DFT results

| formula | space group | system | functional | surface energy [J/m²] |
|---|---|---|---|---|
| PrScS3 | Pnma | (121) surface | r²SCAN | 0.74 |
| (0 0 1) SrNi$_2$Zn surface | Pmma, orthorhombic | spin polarisation off | r²SCAN | 0.48 |
| (2 0 1) La$_8$YSc$_7$O$_{24}$ surface | P$\bar{1}$, triclinic | - | r²SCAN | 1.20 |
| (3 1 1) Zr$_3$Zn$_3$C surface | Fd$\bar{3}$m, cubic | - | r²SCAN | 2.03 |